Y6CoBr10 in P-1; HSE06 hybrid DFT; formation enthalpy -1.8 eV/atom
CsNa2As in Pmmn, neutral missing As atom (VAs), 32-site supercell, all Δμ = 0 relative to the elemental phases; DFT (PBEsol); E_f 2.4 eV